DFT results

| Formula | Symmetry | Case | Functional | Remark | Isotropic component of the ¹⁷⁷Hf hyperfine tensor [MHz] | Axial part (A∥ − A$_{iso}$)/2 of the ¹⁷⁷Hf hyperfine tensor [MHz] |
|---|---|---|---|---|---|---|
| m-HfO$_{2}$ | - | silicon dopant on a hafnium site paired with a silicon dopant on a hafnium site (Si$_{Hf}$–Si$_{Hf}$), charge +1, spin 1/2, about C1 symmetry, nucleus: Hf with 7 O at 2.03 to 2.27 Å, 3.39 Å from the atom with the most spin | r2SCAN on HSE06 geometries | the isotropic part lacks core polarization | -8.32 | 0.75 |
| HfZrO$_{4}$ | Pc | aluminum dopant on a zirconium site paired with a fluorine dopant on an oxygen site (Al$_{Zr}$–F$_{O}$), polar orthorhombic phase, Hf and Zr in alternate (001) planes, charge -1, spin 1/2, on the O site with 1 Hf and 2 Zr at a mean 2.11 Å, about C1 symmetry, nucleus: Hf with 7 O at 2.05 to 2.25 Å, 3.44 Å from the atom with the most spin | HSE | hardly checked against measurements for such a metal; the isotropic part lacks core polarization | 30.6 | -0.75 |